[LDA on r2SCAN+rVV10 geometries] free-standing (100) slab of polar orthorhombic (Pca21) ZrO2 with 6 cation layers, polar axis [001], bare (1×2) slab, 1 Sr on Zr sites and 1 oxygen vacancy per 51 Å², dopants in the 2nd cation layer (remark: not checked against measurements; includes a move of the O vacancy to the surface): ΔE_sol (host + rock-salt SrO → doped host + monoclinic ZrO2) = 0.176 eV per Sr, doping-induced change in the vacuum level difference (dopant-side surface minus opposite surface) = -0.20 eV
[HSE06 on r2SCAN geometries] InGaZnO4 quenched into the amorphous state at 3 K ps⁻¹, Zn atom (bonded to 5 O; 3.01 Å from the defect) at interstitial H (charge -1; as H on metal; nearest metals Zn at 1.8 Å, In at 2.0 Å, In at 2.4 Å, Ga at 2.7 Å and Ga at 2.7 Å) (remark: such values missed their lab check; a learned potential made the glass; usually not the lowest form at this charge): nuclear quadrupole coupling constant C_Q of ⁶⁷Zn = -13.9 MHz
[scalar-relativistic r2SCAN] isolated O⁰–Zn⁰ atom pair, most stable electronic state found within the spin-unrestricted approach: net number of unpaired electrons at 0.125 Å = 0.00, net number of unpaired electrons at 0.15 Å = 0.00, net number of unpaired electrons at 0.2 Å = 0.00, net number of unpaired electrons at 0.25 Å = 0.00, net number of unpaired electrons at 0.3 Å = 0.00, net number of unpaired electrons at 0.35 Å = 0.00
[transition-state theory on r2SCAN+rVV10 (no better than guessing on published processes)] bare (100) face of TiN vs. amorphous SiO2 with 4.1 OH per nm², initial uptake of Mo(C6H6)2 after the inhibitor aniline (100 Pa; a full layer wherever it stays), precursor pressure of 10 Pa (remark: this method missed its lab check on sticking probabilities; first steps on ideal surfaces, not a film's selectivity; one patch of a glass that a learned potential made; the limits are for a further step that takes 1 s or no time; the slab has a lower form; this approach missed its lab check on selectivity; uptake on SiO2 may be too low; uptake on TiN(100) is rough): lower bound of log10 of the TiN(100)-to-SiO2 uptake-rate ratio at 150 °C = -41.6, lower bound of log10 of the TiN(100)-to-SiO2 uptake-rate ratio at 250 °C = -33.6, lower bound of log10 of the TiN(100)-to-SiO2 uptake-rate ratio at 350 °C = -28.1, upper end of the estimated range of log10 of the TiN(100)-to-SiO2 uptake rate ratio at 150 °C = -38.7, upper end of the estimated range of log10 of the TiN(100)-to-SiO2 uptake rate ratio at 250 °C = -28.6, upper end of the estimated range of log10 of the TiN(100)-to-SiO2 uptake rate ratio at 350 °C = -21.7
[transition-state theory on rev-vdW-DF2//r2SCAN+rVV10] bare Mo(110), reaction [C4H10O3P]* + Mo(PhEt)2 → [C4H10O3P]Mo(PhEt)* + PhEt (Mo(PhEt)2 = bis(ethylbenzene)molybdenum) at a full inhibitor layer of butylphosphonic acid (bound by BuPO3H2 → PC4H10O3* + ½ H2; 5.9 per nm²), less one molecule per cell,, 1.54 nm² cell, gas at 10 Pa (remark: not checked against measurements; from a constrained structure, not a true saddle; its electronic state is in doubt; the final products' energy is unknown; the reference layer relaxed to a lower form; with estimated vibrations): log10 of the site-normalised net rate (s⁻¹) at 150 °C, parallel reactions not considered = -60.2, log10 of the site-normalised net rate (s⁻¹) at 250 °C, parallel reactions not considered = -49.1, log10 of the site-normalised net rate (s⁻¹) at 350 °C, parallel reactions not considered = -41.5
[B2GP-PLYP-D3(BJ)//ωB97X-D3(BJ)] gaseous ZrCl(NMe2), name: chloro(dimethylamido)zirconium (remark: the singlet is spin-contaminated, so the true gap may differ much; a ground state's spin is unsure): singlet–triplet electronic energy gap (ES − ET) = 0.06 eV
[r2SCAN with half a core hole] amorphous oxide of In and Ga in the atomic ratio 1:1, O atom (neighbours Ga at 1.83 Å (which has 4 O), In at 2.05 Å (5 O), In at 2.19 Å (6 O); 2.9 Å from the defect) at an O vacancy (charge 0; the missing O was bonded to 3 In; nearest metals In at 1.7 Å, In at 1.9 Å, In at 2.6 Å, Ga at 3.4 Å and Ga at 3.5 Å) (remark: such values missed their lab check; a learned potential made the glass): change in oxygen K-edge X-ray absorption onset energy from that of the same atom without the defect = -0.63 eV, O K-edge XAS centroid shift vs. the same atom in the defect-free structure = -0.14 eV
[a collision-limit estimate on PBE0-D3(BJ)] the gas-phase reaction Ti(NMe2)3(OiPr) → Ti(NMe2)2(OiPr) + NMe2 (remark: not checked against measurements): upper bound on log10(k∞/s⁻¹) at 200 °C = -13.7, upper bound on log10(k∞/s⁻¹) at 300 °C = -7.7, upper bound on log10(k∞/s⁻¹) at 400 °C = -3.6
[ωB97M-V//r2SCAN+rVV10] HfCp2Cl2 adsorbed on amorphous SiO2 with 2.1 OSiMe3 and 2.1 OH per nm², molecularly adsorbed at 0.69 per nm² (remark: not checked against measurements; one small patch, and a learned potential made the glass; the surface is metastable, as it has a lower form): E_slab+ads − E_slab − E_ads,free = -1.10 eV
[rev-vdW-DF2] Al(CH3CH(CH2)CH3)I adsorbate on the Al3Ti(110) slab with a terminating Al layer (remark: this method missed its lab check; some starts fell apart, so it may be short-lived): formation energy (reference phases: Al(s), CH4(g), HI(g), H2(g)) = 0.07 eV
[harmonic transition-state theory on RPBE//rev-vdW-DF2] SiH2I2* → SiHI2* + H* on the Si-terminated tetragonal WSi2(112) surface: log10 of the reverse rate coefficient in s⁻¹ per surface site at 300 °C, for unit coverages of the reacting species = -0.4, common logarithm of the reaction probability per molecule striking the surface from the gas at 300 °C = -8.3
[rev-vdW-DF2] CH3CC adsorbed on Si-terminated PtSi(011) (axes b < a < c) (remark: this method missed its lab check): energy of formation from CH4(g) and H2(g) = 3.75 eV
[r2SCAN] LaPd2Si2 (I4/mmm) (remark: not checked against measurements): La s-state weight in the summed PDOS at EF = 1 %, La p contribution to the projected density of states at the Fermi level = 1 %, PDOS_La-d(EF)/ΣPDOS(EF) = 26 %, lanthanum f character at the Fermi level (normalized to the summed PDOS) = 3 %, Pd s-state weight in the summed PDOS at EF = 2 %, Pd p contribution to the projected density of states at the Fermi level = 3 %
[PBEsol on r2SCAN geometries] RuAl (Pm-3m), Ni diffusing by the vacancy mechanism, replacing ruthenium, with a ruthenium-site vacancy as its partner (remark: not checked against measurements): solute–vacancy binding energy (positive = attractive) = 0.11 eV
[r2SCAN-D4//ωB97X-D3(BJ)] gas-phase ion-pair formation e⁻ + Ta(NMe2)5 → Ta(NMe2)4⁺ + NMe2⁻ + e⁻ (remark: not checked against measurements): thermodynamic threshold energy at 0 K = 6.58 eV
[rev-vdW-DF2] reaction SiCH3* + H* → CH4* + Si* on Si-terminated tetragonal MoSi2(112) precovered with 14.5 O per nm², 1.24 nm² surface supercell (remark: this method missed its lab check on clean surfaces' barriers; the layer has a lower arrangement that the search missed; the surface itself rearranges; the layer rearranges into a higher form than its reference, and a lower one may exist; may include a further rebuilding of the surface): ΔΔE_TS (covered − clean, each vs. gas phase) = 0.92 eV
[r2SCAN-D4/SMD//B3LYP-D4] H3PO4-mediated Si–N bond cleavage in the Si(NH2)2F-NHSiH3 cluster model of SiN_x in water, associative attack at 1 molar etchant, with 4 more water molecules included explicitly (remark: this method missed its lab check): relative free energy ΔG of the adduct INT3 at 25 °C with the separated reactants as reference = -62.5 kJ mol⁻¹, G_rel of the 4th intermediate (adduct, 25 °C, separated reactants as reference) = -68.0 kJ mol⁻¹, Gibbs free energy of the fifth transition state (2 H transfers) relative to the separated reactants at 25 °C = -65.5 kJ mol⁻¹, Gibbs free energy at 25 °C of adduct intermediate Int5 referenced to the infinitely separated reactants = -94.6 kJ mol⁻¹, Gibbs energy of the sixth activated complex (Si-N cleavage) minus the summed Gibbs energies of the isolated reactants at 25 °C = -61.4 kJ mol⁻¹, Gibbs free energy change from the separated reactants to the product complex at 25 °C = -104.7 kJ mol⁻¹
[r2SCAN+rVV10] tetragonal (P42/nmc) HfO2 doped with 18.8 at.% Ce (cation basis), fully relaxed Hf26Ce6O64 supercell, one special quasi-random structure (remark: the tetragonal cell is distorted, and is tetragonal only on average): average Bader charge of Ce = 2.41 e, average Bader charge of Hf = 2.73 e, average Bader charge of O = -1.34 e
[HSE06-D3(BJ)//r2SCAN+rVV10] Si(001) surface with a 2×1 surface unit cell and Cl termination, neutral Sn atom on Si's site, surface cell area 2.36 nm² (remark: r2SCAN+rVV10 missed its lab check): energy of the atom in the outermost layer relative to the ninth layer = -0.05 eV, E_seg(9→2), negative = favourable = -0.09 eV, E_seg, 9th → 3rd layer, between dimer rows (negative if favorable) = -0.22 eV, E_seg(9→3), site below a dimer row, negative = favourable = 0.07 eV, segregation energy to the 4th atomic layer from the 9th, between the dimer rows (negative = energetically favored) = -0.19 eV, segregation energy from the ninth to the fourth atomic layer (under a dimer row), negative if favourable = 0.14 eV
[HSE06 (partly with r2SCAN force constants) + T-matrix and Boltzmann transport] 3C-GaP, interstitial Cu atom (Cu_i), defect charge +1, carrier-phonon scattering not included (remark: the same calculation in r2SCAN missed its lab check on dopants that give free carriers; the defect's scattering is probably a little low; may not be converged in the phonon mesh): n_defect for a 10% reduction in κL at 300 K = 9.5e+17 cm⁻³, n_defect for a 50% reduction in κL at 300 K = 2.7e+19 cm⁻³
[ωB97M-V//ωB97X-D3(BJ)] I loss from CoI(CO)2⁺ to give Co(CO)2⁺ in the gas phase (remark: not checked against measurements; a ground state's spin is unsure): energy change on dissociation at 0 K = 0.99 eV
[r2SCAN+rVV10//rev-vdW-DF2] the reaction Co(iPr-amd)2* → Co(iPr-amd)* + iPr-amd* on Co(0001), iPr-amd: N,N'-diisopropylacetamidinate (remark: this method puts whole depositions too far uphill; may be bound too weakly, as this method favours another spin): ΔrE for separately adsorbed species = -0.61 eV
[PBEsol (partly with r2SCAN force constants) + T-matrix and Boltzmann transport] 4H-SiC, Co on the Si site (Co_Si), 4H structure, defects on Si(h) at 1 × 10²⁰ cm⁻³, charge -2, 3 unpaired spins, phonon scattering by carriers excluded, 300 K, BTE-RTA (remark: the same calculation in r2SCAN missed its lab check on dopants that give free carriers; the defect's scattering is probably a little low; leaves out scattering by the defect's spin or reorientation; from a small supercell, whose images affect the defect strongly): vibrational frequency below which modes carry 50% of the phonon heat flux = 2.6 THz, phonon mean free path ℓ at which the normalised accumulated κ is 50% = 1300 nm
[transition-state theory on rev-vdW-DF2//r2SCAN+rVV10] Cu(111) (clean surface), RuO4 adsorbed on a full inhibitor layer of 1,2,4-triazole (bound by triazole → C2H2N3* + ½ H2; 5.4 per nm²), lateral cell area 1.48 nm², under 10 Pa of gas (remark: not checked against measurements; it binds more strongly between the inhibitors; with estimated vibrations): log10(θ) at adsorption-desorption equilibrium for the intact molecule, 250 °C, reactions ignored = -8.3